DFT results

crystal  symmetry  system  functional  remark  result
Sn2CdPbTe4  C2/m  (010) face, 11.1 Å thick  DFT-PBEsol  -  surface energy per unit area 0.36 J m⁻²
Cd2OS  Cm  neutral O vacancy (site 1 of 2), 32-atom cell, chemical potentials of the pure elements  SevenNet-0 (machine-learned potential)  -  formation enthalpy 2.81 eV
Al2Ru3W  -  thin (110)-oriented layer, ≈8-Å-thick layer, film plane {110} in the underlying cubic frame, outermost Al exchanged for Cu  DFT-r2SCAN  -  E_vac − E_F 4.84 eV
Hf2CuGe  P21/m  (010) surface, 7.5 Å film  DFT-HSE06  doubtful: it includes the strain energy of another functional's geometry  surface energy per unit area 1.98 J m⁻²
AlCuIrTi  F-43m  -  DFT-r2SCAN  -  computed energy gap 0.00 eV
Cr3Mn4  I4/mmm  -  SevenNet-l3i5 (machine-learned potential)  -  incompressibility 373 GPa
TaNb15  Cmmm  neutral Ta-on-Nb antisite (site 2 of 7), 32-atom cell, Nb-rich  r²SCAN+SOC  doubtful: it includes the strain energy of another functional's geometry  formation enthalpy 0.08 eV
Ni5Ir  Cm  (010) face, 7.6 Å thick  DFT-PBEsol  -  computed energy gap 0.00 eV
δ-Al3Pd2  P-3m1  Ca on the Pd site, 1/18 substitution  DFT-r2SCAN  -  substitution energy 3.87 eV
BiCdSb  P3m1  (11-20) face, 12.8 Å thick  MS-PBEl  -  mean density of states in a window of roughly ±0.2 eV centred on E_F 0.463 states/eV per atom
orthorhombic NbSrO3  -  -  MACE-MPA-0 (machine-learned potential)  -  E_f -2.92 eV/atom
In3Pd2Sr2  C2/m  (001) face, 13.9 Å thick  DFT-r2SCAN  -  surface energy per unit area 0.88 J m⁻²
V5Al  Cmmm  (100) surface, 4.3 Å film  BEEF-vdW  -  E_vac − E_F 4.89 eV
Y2Sc4InN7  C2/m  neutral Sc vacancy (site 1 of 2), 42-atom cell  DFT-r2SCAN  -  average outward relaxation of the first-neighbor shell around the defect 0.172 Å; maximum atomic displacement in the host lattice 0.222 Å
B3P2As  P3m1  -  DFT-r2SCAN  -  lattice parameter along the a axis 3.266 Å; unit cell dimension c 8.000 Å; theoretical density 3.805 g/cm³; mean nearest-neighbour distance 1.973 Å; minimum nearest-neighbour distance 1.947 Å
TiLi2N2  P-3m1  (11-20) face, 6.1 Å thick  DFT-r2SCAN  -  ionisation energy 3.90 eV